Computed values

HSE06 ΔSCF on r2SCAN+rVV10 geometries gives a C atom (in C13H17HfO; bonded to 3 C and Hf; one of 2 alike) of the adsorbed product of the step O-H* + Hf(MeCp)2Me(OMe) → O-Hf(MeCp)2(OMe)* + CH4 on α-cristobalite SiO2(101) with 4.9 single silanols per nm² (coverage 0.61 per nm²) (remark: not checked against measurements; the product may have lower forms) a core-level C 1s binding-energy shift (relative to C bonded to 3 C and Hf in gaseous Hf(MeCp)2Me(OMe)) of 0.29 eV.

RPBE ΔSCF on r2SCAN+rVV10 geometries predicts that a C atom (in C2H6N; bonded to 3 H and N; C-N 1.46 Å) of the adsorbed product of the step Ti(NMe2)4 → Ti(NMe2)3* + NMe2* on Ru(0001), with a quarter layer of O in hcp hollows (2×2) (coverage 0.99 per nm²) (remark: not checked against measurements; the product may have lower forms) has a C 1s binding energy shift with respect to C bound to 3 H and one N in gas-phase TDMAT (work function of the adsorbate-free surface added) of -0.31 eV.